Calculated properties

Compound  Symmetry  Case  Method  Remark  Result
fergusonite LaNbO4  C2/c  P substituting for O (site 2 of 2), 1 in 16  GW (G0W0@HSE06)  -  calculated gap between filled and empty levels 2.112 eV
Ti₂AlO  P6₃/mmc, No. 194  -  r²SCAN  -  lattice constant a 2.896 Å; lattice constant c 14.15 Å
copper thiophosphate  P4̄3m, No. 215  neutral antisite sulfur on the phosphorus sublattice (S_P), 32-atom host supercell, chemical potentials taken from the elemental phases  PET-OMAD-S (machine-learned potential)  -  formation energy 2.0 eV
Cs₂CaCl₂I₂(100) slab  I4/mmm, No. 139  10.8-Å-thick slab  r²SCAN  -  ionization potential 5.6 eV
ZrPd₂Si₂  I4/mmm, No. 139  neutral zirconium vacancy (V_Zr), 25 atoms per supercell  AM05  -  density of states within about 0.4 eV of the Fermi level 0.561 states/eV per atom
niobium pentoxide  C2/m, No. 12  calcium substituting for niobium (Ca_Nb), site fraction 1/8  WC  -  net spin moment of the cell 1 μB; largest spin moment on one atom 0.537 μB
Al₂Se₅  C2/m, No. 12  nanosheet, 1-layer  N12-SX  -  ionization potential 5.8 eV
Ag₂CuPSe₄  I4̄, No. 82  arsenic substituting for phosphorus (As_P), site fraction 1/5  PBEsol  -  substitution energy 0.3 eV
Pb5SSe2Te2  Imm2  -  r²SCAN  doubtful  mean electron effective mass 0.18 electron masses
V₃B₂  P4/mbm, No. 127  cadmium substituting for vanadium (Cd_V) (12-fold site), site fraction 1/18  r²SCAN+SOC  -  substitution energy 3.2 eV
Ba₆Sr₈Ca(101̄1) slab  R3̄, No. 148  8.6-Å-thick slab  PBEsol  -  surface energy 0.4 J/m²
CrCdO₆I  P312, No. 149  -  PBEsol  not the ground state  density of states within about 0.2 eV of the Fermi level 0.334 states/eV per atom; spin polarisation near the Fermi level 88.89 %; shear modulus (Hill average) 51.65 GPa; Young's modulus (Hill average) 136.0 GPa; elastic constant C11 264.6 GPa; elastic constant C12 126.3 GPa
Sc3ZnAl3Si2  P-62m  (10-10) surface, 17.4 Å film  r²SCAN  -  surface energy 1.4 J/m²
BaPtGa  P4/nmm  -  r²SCAN  -  density of states within about 0.2 eV of the Fermi level 0.595 states/eV per atom
CaPd₂GaGe(100) slab  P4/nmm, No. 129  8.3-Å-thick slab  PBEsol  -  calculated band gap 0.0 eV
ZrPd₉Au₂  P4/mmm, No. 123  -  r²SCAN  -  density of states within about 0.4 eV of the Fermi level 0.815 states/eV per atom